First-principles data

formula & symmetry & system & method & remark & result & expt. \\
\hline
BaZnGa2Si & I-4m2 & - & HSE06 & - & DOS within ~0.2 eV of EF 0.234 states/eV per atom & - \\
NaLi2Zr3Rh3Sn3 & Imm2, orthorhombic & at 9 GPa & r2SCAN+rVV10+SOC & - & calculated minimum direct band gap 1.630 eV & - \\
ZnHfF6 & R-3, rhombohedral & - & r2SCAN & doubtful: two programs disagree under PBEsol & formation energy from the elements -3.51 eV/atom & - \\
BaNiF6 & R-3m, rhombohedral & +2% uniaxial strain along [1-100] & SevenNet-0+D3(BJ) (machine-learned potential) & - & mean atomic volume 13.9 Å3/atom & - \\
ReRh2 & Cmcm, orthorhombic & -2% biaxial strain in the (010) plane & PBEsol & without LO-TO splitting & highest phonon wavenumber at q = 0 (without LO–TO splitting) 292 cm^-1 & - \\
ordered Sn0.125Ge0.125Si0.75 & Cm, monoclinic & - & optB86b-vdW & - & calculated bandgap energy 0.28 eV & - \\
Sr4Ir2Pt2C3N & Fmmm, orthorhombic & - & r2SCAN & - & density ρ 8.313 g/cc; average nearest-neighbor distance ⟨dNN⟩ 2.179 angstrom; cell parameter a 7.618 angstrom; unit cell dimension b 7.674 angstrom; c lattice constant 16.06 angstrom; average distance between N and its 2 nearest neighbours 1.931 angstrom & - \\
CsK4Cl5 & Immm & - & LDA & - & calculated bandgap energy 4.50 eV & - \\
Ge2C3 & R3m & - & PBEsol & - & lowest q = 0 optical phonon frequency ν_opt (minus sign if imaginary) 100.8 cm^-1 & - \\
BeCd3TeS3 & R3m, rhombohedral & - & r2SCAN+D4 & - & mean atomic volume 24.1 Å3/atom & - \\
Sc2O2S & C2/c, monoclinic & - & SevenNet-l3i5 (machine-learned potential) & - & formation energy from the elements -2.97 eV/atom & Sc2O2S (hexagonal, P63/mmc): formation enthalpy = -1828 kJ/mol (298 K) \\
Ir2SnPb3 & Pn-3m, cubic & - & PET-OMAD-S+D3(BJ) (machine-learned potential) & - & lowest q = 0 optical phonon frequency ν_opt (minus sign if imaginary) 53.08 cm^-1 & - \\
Sn2GaSbS5 & R3m, rhombohedral & - & rVV10 & - & DOS within ~0.2 eV of EF 0.201 states/eV per atom & - \\
Ir5Ni & P4/mmm, tetragonal & +1% biaxial strain in the (110) plane & r2SCAN & - & strain perpendicular to the (110) plane -0.806 % & - \\
MgVO3 & Cmcm, orthorhombic & -2% uniaxial strain along [001] & HISS & without LO-TO splitting & highest phonon wavenumber at q = 0 (without LO–TO splitting) 1045 cm^-1 & - \\
MgBeC4 & Cmmm, orthorhombic & - & r2SCAN & - & mean atomic volume 11.3 Å3/atom & - \\
Zn3CoN & P4/mmm, tetragonal & +1% uniaxial strain along [001] & r2SCAN & - & cell parameter a 4.130 angstrom; c lattice constant 3.664 angstrom; density ρ 7.150 g/cc; average nearest-neighbor distance ⟨dNN⟩ 2.111 angstrom; shortest Co nearest-neighbour distance 1.832 angstrom; longest Co bond length in the first coordination shell 1.832 angstrom & - \\
CaBiS2Br & C2/m, monoclinic & +2% biaxial strain in the (010) plane & WC & - & energy relative to the unstrained structure 4.270 meV per atom; average in-plane stress (σxx + σyy)/2 (tensile > 0) 1.225 GPa & - \\
LaPdMnGe2 & I-4m2, tetragonal & -1% biaxial strain in the (110) plane & HSE06 & - & lowest q = 0 optical phonon frequency ν_opt (minus sign if imaginary) 80.31 cm^-1 & - \\
LaRh2B2O & I4/mmm & - & r2SCAN+D3(BJ)-ATM & - & mean atomic volume 12.6 Å3/atom & - \\
GeHfO3 & R3m, rhombohedral & - & r2SCAN & - & hole conductivity effective mass (directional harmonic mean) 1.481 mₑ & - \\
wurtzite-derived ZnSiN2 & - & +5.4% shear strain between [001] and [100] & r2SCAN+D3(BJ)-ATM & without LO-TO splitting & highest phonon wavenumber at q = 0 (without LO–TO splitting) 955 cm^-1 & - \\
ordered Sc0.5In0.5N & I41/amd, tetragonal & at 10 GPa & PET-MAD-S 1.6 (machine-learned potential) & - & mean κ_lat (T = 300 K) 22.18 W m⁻¹ K⁻¹; lattice contribution to the thermal conductivity normal to the c axis at 300 K 22.75 W m⁻¹ K⁻¹; κL along the c axis at 300 K 21.05 W m⁻¹ K⁻¹; isotropic average of the lattice thermal conductivity tensor at 300 K in the absence of isotopic disorder 22.21 W m⁻¹ K⁻¹ & - \\
In4NAs3 & R3m, rhombohedral & - & PBEsol & - & lowest q = 0 optical phonon frequency ν_opt (minus sign if imaginary) 32.22 cm^-1 & - \\
CuNb2O6 & P-1, triclinic & - & r2SCAN & not the ground state & hole conductivity effective mass (directional harmonic mean) 1.262 mₑ; VRH shear modulus G 52.81 GPa; Young's modulus (Voigt–Reuss–Hill average) 136.6 GPa; highest Γ-point phonon frequency of the simulation cell 866.5 cm^-1; highest spin moment of any atom 0.692 μ_B; Poisson's ratio (Hill) 0.294 & - \\
ordered In0.25Ga0.75Y & P4/mmm, tetragonal & - & PET-OMat-S (machine-learned potential) & - & VRH shear modulus G 21.97 GPa; Young's modulus (Voigt–Reuss–Hill average) 59.01 GPa; single-crystal elastic constant C11 114.6 GPa; single-crystal elastic constant C12 14.37 GPa; single-crystal elastic constant C13 59.02 GPa; single-crystal elastic constant C33 68.87 GPa & - \\
Zr2FeZn3 & R-3m, rhombohedral & - & PBEsol & - & formation energy from the elements -0.24 eV/atom & - \\
MgLu3O & Pm-3m & - & r2SCAN & doubtful & DOS within ~0.2 eV of EF 0.475 states/eV per atom & - \\
Ti5Cu & Cmmm, orthorhombic & - & HSE06 & - & mean atomic volume 16.3 Å3/atom & - \\
ZrTa2AlC2 & P63/mmc, hexagonal & - & r2SCAN & - & ρph(300 K) in the ab plane 14.48 μΩ cm; phonon-induced electrical resistivity in the c direction at 300 K 53.71 μΩ cm; electron-phonon mass enhancement parameter λ 0.290; electron MFP at 300 K 10.48 nm & - \\
Zr3Au2Ga & P4/mmm & - & r2SCAN & - & ρph(300 K) in the ab plane 21.00 μΩ cm; phonon-induced electrical resistivity in the c direction at 300 K 57.28 μΩ cm; electron-phonon mass enhancement parameter λ 0.602; electron MFP at 300 K 4.894 nm & - \\
ordered GaSe0.5S0.5 & R3m, rhombohedral & +1% uniaxial strain along [1-100], other dimensions held & HSE06+D3(BJ) & - & lowest q = 0 optical phonon frequency ν_opt (minus sign if imaginary) 24.29 cm^-1 & - \\